Crystal & Symmetry & Case & Theory & Remark & Result \\
\hline
C₂CrFeNa₆O₁₄Si₂ & Pm, No. 6 & - & PET-OMat-S+D3(BJ) (machine-learned potential) & not the ground state & polycrystalline transverse sound velocity 3.253 km/s; elastic-constant Debye temperature T_D 478.0 K \\
NbS₄W & Cm, No. 8 & 2D sheet, 2 ML & LDA & - & E_vac − E_F 6.27 eV \\
Cu2Sb2S5 & - & Sn substituting for Sb in a sheet, 1 in 8 & r²SCAN & - & mean dopant–neighbour distance over the 3 closest atoms 2.506 Å \\
AgPt₄ & C2/m, No. 12 & - & r²SCAN & - & bulk modulus B 229 GPa \\
ordered Hf₀.₅Ti₀.₅Br₃ & P3̄1m, No. 162 & Hᵢ[0] defect, 24-atom supercell, referenced to the pure elements & r²SCAN & doubtful: it includes the strain energy of another functional's geometry & defect formation energy 0.51 eV \\
Ga₅InSb₆ & P1, No. 1 & Pb_{In} defect, 1 in every 4 substituted & HSE06 & - & calculated largest eigenvalue gap in the neighborhood of the Fermi level 0.354 eV; calculated E_LUMO − E_HOMO 0.000 eV \\
YAlSn2 & P4/mmm & neutral Al-on-Sn antisite, 32-atom cell, from the pure elements & HSE06 & doubtful: it includes the strain energy of another functional's geometry & defect formation energy 0.08 eV \\
AlC₃Y₃ & Pmma, No. 51 & O_{C} defect (next to 1 Al), 1 in every 12 substituted & r2SCAN+rVV10 & doubtful: it includes the strain energy of another functional's geometry & substitution energy -4.62 eV \\
Cd₂HgS₂Se & I4̄m2, No. 119 & - & HSE06 & - & calculated largest eigenvalue gap in the neighborhood of the Fermi level 1.280 eV; calculated E_LUMO − E_HOMO 1.280 eV \\
tetragonal WO3 & P4/ncc & Ru substituting for W, 1 in 8 & r²SCAN & doubtful: the moment doesn't fit the electron count, so bands are partly filled on this k-mesh & calculated E_LUMO − E_HOMO 0.000 eV \\
perovskite LaNO₂Zr & - & Oᵢ[0] defect, 40-atom host supercell & HSE06 & - & greatest distance moved by any host atom 0.560 Å \\
MgPPd₃ & - & (010) thin film, slab thickness of about 8 Å, indexed in the ordered cell, Mg atoms nearest the surface replaced with Li & HISS+SOC & - & E_vac − E_F 4.41 eV \\